First-principles data

two-layer pseudowollastonite (CaSiO3) (space group C2/c), +1.2% uniaxial strain along [001] by DFT-r2SCAN → calculated band gap 5.43 eV
Pd3IrGeSi3 (space group R3) by PET-OMat-S (machine-learned potential) → volume 14.7 Å³ per atom
NbIr7 (space group Fm-3m, No. 225), in the unit cell of ZrIr7 by DFT-r2SCAN → mean distance to the nearest neighbour 2.756 Å, mean distance from the Nb site to its 12 nearest neighbours 2.756 Å
ordered Cd0.25Mg0.75Se0.75Te0.25 (space group R3m, No. 160) by DFT-HSE06 (remark: without LO-TO splitting) → top optical phonon 296 cm⁻¹
L12 NbIr3 by SCAN → energy of formation -0.77 eV per atom
K2PbHfTe4 (space group P2/m, No. 10), under 2 GPa by DFT-HSE06 (remark: without LO-TO splitting) → top optical phonon 167 cm⁻¹
HfGe5N8 (space group F-43m, No. 216) by DFT-PBEsol → mean electronic relative permittivity 7.648, long-wavelength refractive index (mean over directions) 2.765, birefringence (extraordinary less ordinary index) 0.000
Ba2TiMnSe6 (space group P-3m1), +2.25% biaxial strain in the (0001) plane, other dimensions held by DFT-r2SCAN (remark: not the ground state) → mean distance to the nearest neighbour 2.715 Å, shortest distance from Ti to its first shell of neighbours 2.562 Å, longest distance from Ti to its first shell of neighbours 2.562 Å
SrPbCu2As2 (space group P-3m1) by DFT-r2SCAN (remark: without LO-TO splitting) → top optical phonon 199 cm⁻¹
Zr6AuSn (space group Pm-3) by r2SCAN+SOC (remark: doubtful: it includes the strain energy of another functional's geometry) → energy of formation -0.43 eV per atom
CuAg2SnTe4 (space group I-42m, No. 121) by DFT (LDA) (remark: without LO-TO splitting) → top optical phonon 193 cm⁻¹
Ca2AgCuP2 (space group P-6m2, No. 187) by DFT-PBEsol → energy of formation -0.81 eV per atom